Computed values

Ba4SiP4 [P-43n] | r2SCAN+rVV10 | energy spacing of the two uppermost valence bands: 0.00 eV
CsKZnCl4 [P21/m] | r2SCAN+rVV10 | energy spacing of the two uppermost valence bands: 0.00 eV
W₂ZrO₈ [No. 198] | r2SCAN meta-GGA | energy spacing of the two uppermost valence bands: 0.00 eV
T1-phase NbNaO₃ | r2SCAN meta-GGA | energy spacing of the two uppermost valence bands: 0.17 eV